{"formula": "monoclinic AlMn2V6", "sg": "C2/m, #12", "xc": "DFT-r2SCAN", "largest spin moment within a sphere [μB]": 2.58}
{"formula": "Li3YU2Te6", "sg": "C2/m", "xc": "r2SCAN+rVV10", "formation energy [eV/atom]": -1.25}
{"formula": "triclinic arsenic dioxide", "sg": "P-1, #2", "xc": "r2SCAN+rVV10", "shear modulus [GPa]": 24.2, "Young's modulus [GPa]": 59.2, "Poisson ratio": 0.22, "density [g/cm³]": 4.50, "hydrostatic bulk modulus [GPa]": 27.5, "universal anisotropy index": 4.1}
{"formula": "orthorhombic GaCo2Sc2", "sg": "Immm, #71", "xc": "DFT-r2SCAN", "formation energy [eV/atom]": -0.40}
{"formula": "orthorhombic GaRhSc", "sg": "Pnma, #62", "xc": "DFT-r2SCAN", "states at the Fermi level per eV per atom of its element (Sc 3d)": 0.82, "states at the Fermi level per eV per atom of its element (Rh 4d)": 0.36, "states at the Fermi level per eV per atom of its element (Ga 4s)": 0.026, "states at the Fermi level per eV per atom of its element (Ga 4p)": 0.62}
{"formula": "tetragonal AuRu2Hf3", "sg": "P4/mmm, #123", "xc": "DFT-r2SCAN", "interband ε2 (3 eV)": 12, "interband ε2 (5 eV)": 12}
{"formula": "ZrCu3Zn", "sg": "P21/m", "xc": "DFT-r2SCAN", "quadrupole coupling size (Zn) [MHz]": 4.22, "highest NQR line (Zn) [MHz]": 1.17}
{"formula": "tetragonal AlZn5", "sg": "P4/mmm, #123", "xc": "DFT-r2SCAN", "colour CIELAB (L*)": 93, "colour CIELAB (a*)": 6, "colour CIELAB (b*)": 3, "colour CIELAB (C*)": 6}
{"formula": "triclinic C15H14BrNO4", "sg": "P1, #1", "xc": "r2SCAN+rVV10", "mean Bader charge (C) [e]": 0.35, "mean Bader charge (H) [e]": 0.07, "mean Bader charge (O) [e]": -1.20, "mean Bader charge (N) [e]": -1.27, "mean Bader charge (Br) [e]": -0.14}
{"formula": "monoclinic Au2Sc2GeSi", "sg": "Pm, #6", "xc": "DFT-r2SCAN", "volume [Å³/atom]": 19.8}
{"formula": "orthorhombic AlRu3Sc2", "sg": "Cmmm, #65", "xc": "DFT-r2SCAN", "states at the Fermi level [per eV per atom]": 0.77}
{"formula": "rhombohedral RuV3Ti2", "sg": "R-3m, #166", "xc": "DFT-r2SCAN", "states at the Fermi level [per eV per atom]": 0.61}
{"formula": "monoclinic AgCdS2O8", "sg": "C2/m, #12", "xc": "r2SCAN shifted to the HSE06 gap", "refractive index at 589 nm (at 17° from b)": 1.25, "refractive index at 589 nm (at 41° from c)": 2.17, "refractive index at 589 nm (at 46° from a)": 2.79}
{"formula": "monoclinic BiCuY4", "sg": "P2_1/m, #11", "xc": "DFT-r2SCAN", "electrons per atom (filled shells, Bi 6p)": 3.9, "band centre from the Fermi level (filled shells, Bi 6p) [eV]": -2.89}
{"formula": "CrBrCl2", "sg": "C2/m", "xc": "r2SCAN+U+rVV10", "mean Bader charge (Cr) [e]": 1.60, "mean Bader charge (Br) [e]": -0.46, "mean Bader charge (Cl) [e]": -0.57}
{"formula": "cubic MoKCs2F6", "sg": "Fm-3m, #225", "xc": "r2SCAN+U", "effective density of valence states at 300 K [per cm³]": 3.6e+21, "distance to the next valence band of its spin [eV]": 0.00}
{"formula": "monoclinic SnSc6Si2Se3", "sg": "C2/m, #12", "xc": "DFT-r2SCAN", "states at the Fermi level [per eV per atom]": 0.23}
{"formula": "orthorhombic Zn9Cu4Mg11", "sg": "Cmmm, #65", "xc": "DFT-r2SCAN", "formation energy [eV/atom]": -0.07}
{"formula": "TlHgFeF6", "sg": "P-31c", "xc": "r2SCAN+U", "mean Bader basin volume (Tl) [Å³]": 31.9, "mean Bader basin volume (Hg) [Å³]": 19.6, "mean Bader basin volume (Fe) [Å³]": 7.3, "mean Bader basin volume (F) [Å³]": 16.3}
{"formula": "tetragonal Au4Ti3Zr", "sg": "P4mm, #99", "xc": "DFT-r2SCAN", "states at the Fermi level per eV per atom of its element (Zr 4d)": 0.46, "states at the Fermi level per eV per atom of its element (Ti 3d)": 0.75, "states at the Fermi level per eV per atom of its element (Au 5d)": 0.050}
{"formula": "orthorhombic AlHg2CsS4", "sg": "I222, #23", "xc": "r2SCAN + SOC", "r2SCAN gap with the coupling [eV]": 2.10}
{"formula": "SrAgSbTe3", "sg": "P21/m", "xc": "r2SCAN+rVV10", "nearest neighbours (Ag–Ag) [Å]": 2.86, "nearest neighbours (Ag–Te) [Å]": 2.89, "nearest neighbours (Sb–Te) [Å]": 2.99, "nearest neighbours (Sr–Te) [Å]": 3.35}
{"formula": "monoclinic Ga2Ag4Mg3", "sg": "C2/m, #12", "xc": "DFT-r2SCAN", "reflectance (450 nm) [%]": 74, "reflectance (550 nm) [%]": 69, "reflectance (633 nm) [%]": 66, "reflectance (650 nm) [%]": 66}
{"formula": "Ca3MgBr6Cl2", "sg": "C2/m", "xc": "r2SCAN+rVV10", "energy above hull [meV/atom]": 27, "cohesive energy [eV/atom]": 3.92, "density [g/cm³]": 3.28}